crystal & space group & system & functional & remark & result \\
\hline
Co$_{2}$SrGeP & I4mm & - & PBEsol & - & calculated bandgap 0.00 eV \\
MnMgTeO$_{6}$ & P312 & neutral Mn self-interstitial (Mn$_\text{i}$), 27-atom cell, from the pure elements & HSE06 & not the ground state; doubtful: it includes the strain energy of another functional's geometry & formation energy 1.56 eV \\
Pt$_{2}$Te$_{3}$ & R$\bar{3}$c & neutral vacant Pt site (Va$_\text{Pt}$), 30-atom cell & PBEsol & - & DOS within ~0.4 eV of E$_{F}$ 0.471 states/eV per atom \\
Cd$_{4}$SSe$_{2}$Te & Amm2 & In dopant on a Cd site (In$_\text{Cd}$) (next to 2 S and 2 Se), 12.5% In & r²SCAN & - & calculated gap between the highest occupied and lowest unoccupied levels 0.000 eV \\
In8PAs7 & Pmm2 & Si substituting for As (site 5 of 5), 1 in 14 & HSE06 & doubtful: it includes the strain energy of another functional's geometry & substitution energy 2.03 eV \\
In$_{4}$Rh$_{5}$Nb (101) & P4/mmm & 11.9 Å film & HISS & - & vacuum work function 3.84 eV \\
RhLa$_{2}$Se & R$\bar{3}$m & Cl dopant on a Se site (Cl$_\text{Se}$), 1 in 7 & PBEsol & - & DOS within ~0.4 eV of E$_{F}$ 0.517 states/eV per atom \\
Ni$_{3}$Rh (111) & Pm$\bar{3}$m & 8.2 Å film & HSEsol & - & net spin moment 0.96 μB per atom \\
RhCr$_{8}$ & I4/mmm & - & PBEsol & - & C$_{33}$ 490.4 GPa; C$_{44}$ 99.78 GPa; Poisson's ratio from the Hill-averaged bulk and shear moduli 0.324; longitudinal sound velocity v$_{l}$ (polycrystalline) 7.129 km/s; speed of sound (shear waves, polycrystal) 3.635 km/s; Debye temperature (elastic) 537.0 K \\
Al$_{2}$Ga$_{5}$P$_{5}$As$_{2}$ & Cm & neutral vacant Ga site (Va$_\text{Ga}$) (site 5 of 5), 28-atom cell, from the pure elements & LDA & - & formation energy 4.36 eV \\
LaOBr (lanthanum oxybromide) & - & (101) slab, about 14 Å thick & PBEsol & - & IP 4.37 eV \\
BiHgRbBr$_{6}$ & P312 & - & HSE06 & - & calculated E$_{g}$^dir 3.631 eV \\
M'-lutetium tantalate & P2/c & neutral O self-interstitial (O$_\text{i}$), 24-atom cell & r²SCAN & - & maximum host-atom displacement 0.521 Å \\
chalcopyrite copper indium sulfide & - & Mo dopant on a Cu site (Mo$_\text{Cu}$), 12.5% Mo & r²SCAN & - & calculated gap between the highest occupied and lowest unoccupied levels 0.000 eV \\
Zn$_{2}$Cu$_{4}$Y (100) & I4/mmm & 6.4 Å film & HSE06 & - & calculated bandgap 0.00 eV \\
In$_{6}$P$_{2}$AsSb$_{3}$ & Pmm2 & neutral In self-interstitial (In$_\text{i}$), 24-atom cell, from the pure elements & MS-B86bl & doubtful: it includes the strain energy of another functional's geometry & formation energy 1.73 eV \\
Cu$_{4}$Y$_{3}$Si$_{2}$ & C2/m & - & PBEsol & - & bulk modulus B 98 GPa \\
La$_{5}$CS$_{4}$ & I4/m & - & HSE06 & doubtful: it includes the strain energy of another functional's geometry & formation energy -1.94 eV atom⁻¹ \\
PdV$_{7}$ & Im$\bar{3}$m & - & LDA & doubtful: the average over energy may be far from the value at the Fermi level itself, and can even change the other way & DOS within ~0.4 eV of E$_{F}$ 1.301 states/eV per atom \\
Ta2MoAlN2 & P4/nmm & neutral N vacancy (next to 1 Al and 5 Ta), 48-atom cell, from the pure elements & r²SCAN+D3(BJ) & doubtful & formation energy 2.25 eV \\
TiHf$_{3}$N$_{4}$Se$_{2}$ & Cm & - & HSE06 & - & calculated bandgap 0.89 eV \\
AuRbCsP & Ama2 & - & EV93 & - & calculated bandgap 1.26 eV \\
SnIrSc (10$\bar{1}$0) & P$\bar{6}$2m & 19.5 Å film & PBEsol & - & vacuum work function 4.11 eV \\
TaZr$_{5}$Sb$_{2}$ & C2/c & - & HSE12s & - & DOS within ~0.4 eV of E$_{F}$ 0.663 states/eV per atom \\